* Be2 Mg1 S3 in No. 9, Al-for-Mg substitution: r2SCAN with HSE06 band edges (remark: further charges may be stable) unpaired-spin count for q = +1 0.00, unpaired-spin count for q = 0 1
* Sc1 Te4 Zr1 in No. 10: r2SCAN+rVV10 d_interlayer (bulk) 6.65 angstrom, shortest distance between atoms in adjacent layers 3.87 angstrom
* O9 Te2 V2 in No. 14, native O interstitial, at the defect's most favorable μ limit: r2SCAN with HSE06 band edges (remark: further charges may be stable) defect formation energy of the -2 charge state for EF at the valence band edge 7.13 eV
* double perovskite NaLa2OsO6, (11-3) surface, outermost layer O, subsurface 2 O, from the bulk band edges: HSE electron affinity (EA) 2.96 eV